DFT results

compound  symmetry  case  method  remark  result
the transition state for diffusion of H into the Al/Ru-terminated RuAl(110) surface  -  1.3 H atoms/nm², between its most stable site up to 2.15 Å deep and that 2.15 to 4.3 Å deep  rev-vdW-DF2  -  maximum host-atom displacement 0.25 angstrom; E_strain(host) 0.34 eV
cassiterite (stannic oxide)  -  (Ga(Sn)–Ga(Sn)) defect complex, charge -1, spin 1/2, about Cs symmetry, nucleus: Sn with 6 O at 2.05 to 2.10 Å, 3.64 Å from the atom with the most spin  DFT-HSE06  -  Voronoi atomic spin population ρ 0.000 electrons
short-circuited ZrN(111)/Al0.75Y0.25N(0001)/ZrN(111) capacitor with a wurtzite film and N-terminated electrodes  -  8 cation planes thick, ordered alloy with zigzag chains of the rarer cation, rock-salt ZrN strained to fit the film, single domain, at the interface that the polarization points away from  r2SCAN+rVV10  not checked against measurements; an electrode reconstructed; an interface reacted; the film reconstructed here  interplanar distance from the film's interfacial cation layer to the nearest electrode plane 3.24 angstrom; interface-plane rumpling on the electrode side 0.37 angstrom; QTAIM charge per unit area on the closer half of the electrode 2.27 e/nm²; mean QTAIM charge of the outermost N atoms in the film -2.11 e; z(outermost N) − z(outermost cations) in the film (z pointing outward) 0.37 angstrom
luzonite Ga3AlAs4  P-43m  Hf on Al's site, an ordered alloy  r2SCAN with HSE06 band edges  this method missed its lab check  highest thermodynamically stable charge state 1 e; lowest stable charge state 0.00 e